Calculations on hydrolysis of the Si–N bond in the silicon nitride cluster model Si(NH$_2$)$_2$(OH)-NHSiH$_3$ by water in aqueous solution (microsolvated with 1 extra H2O, in neat H2O, associative (via adduct)) with ωB97M-V/C-PCM//B3LYP-D4 (remark: this method missed its lab check; in ωB97M-V/SMD it lies below a neighboring minimum, so is no barrier from that side) yield a TS2 free energy referenced to the free reactants (H-transfer step, T = 25 °C) of 52.9 kJ/mol and a ΔG(TS3, H transfer) vs. separated reactants at 25 °C of 54.7 kJ/mol.
Calculations on the aqueous cleavage of the Si-O bond of Si(OH)3-OB(OH)3⁻ (a cluster model of borosilicate glass) by F⁻ with NH4⁺ (3 more waters included explicitly, 1 mol dm⁻³ etchant with its components already associated, proceeds associatively) with LC-ωPBE-D3(BJ)/SMD//B3LYP-D4 (remark: this method missed its lab check; in ωB97M-V/SMD it lies below a neighboring minimum, so is no barrier from that side) yield a TS2 free energy referenced to the free reactants (H-transfer step, T = 25 °C) of 39.3 kJ/mol.
With ωB97M-V/SMD//B3LYP-D4, we obtain for aqueous-phase Si–N bond scission in the SiCN cluster model Si(CH$_3$)(OH)$_2$-NHSiH$_3$ by HF in the presence of HCl (3 more waters included explicitly, 1 mol dm⁻³ etchant with its components already associated, proceeds associatively) (remark: this method missed its lab check; in ωB97M-V/SMD it lies below a neighboring minimum, so is no barrier from that side) a free energy of the second transition state (Si–N bond breaking) relative to the isolated reactants at 25 °C of -12.4 kJ/mol.